Calculations on cyclo[CCHCHCHCH] adsorbed on Al/Ir-terminated IrAl(110) with rev-vdW-DF2 (remark: this method missed its lab check) yield an E_f (vs. CH4(g), H2(g)) of 5.72 eV.
Calculations on an O atom (bonded to 2 In and 1 Ga; to 3 In and 1 Ga without the defect; 3.20 Å from the defect) at an O vacancy (charge +2; the missing O was bonded to 3 In and 1 Ga; nearest metals Ga at 2.1 Å, In at 2.4 Å, In at 2.6 Å, Ga at 3.2 Å and In at 3.3 Å) in indium gallium oxide (amorphous, 2 In per 1 Ga) with LAK on r²SCAN geometries (remark: such values missed their lab check; a learned potential made the glass) yield an oxygen-17 quadrupolar coupling C_Q of 5.10 MHz.